Simulation summary

Q: What does DFT-r2SCAN give for Ag$_2$HPS$_4$ in P1, No. 1 (remark: without LO-TO splitting)?
A: The highest optical phonon frequency at Γ is 2552 cm^-1.

Q: What does DFT-PBEsol give for Sc$_4$GeSe$_2$O in P2/m, No. 10 (remark: without LO-TO splitting)?
A: The highest optical phonon frequency at Γ is 333 cm^-1.

Task: estimate the DFT-r2SCAN result for Ru3Al in Fm-3m (on the lattice of Fe3Al) (remark: without LO-TO splitting).
Answer: highest optical phonon frequency at Γ 384 cm^-1

Task: estimate the DFT-PBEsol result for K$_2$NbRuO$_6$ in Fm$\bar{3}$m, No. 225 (remark: without LO-TO splitting).
Answer: highest optical phonon frequency at Γ 836 cm^-1